Computed values

With r²SCAN, we obtain for Si solute at the Σ9(221)[1-10] STGB in fcc Cu (on the Cu site under the strongest compression, 1 solute/0.77 nm²) (remark: this method missed its lab check) a solute binding energy relative to a substitutional site in bulk Cu, negative if bound of 0.08 eV.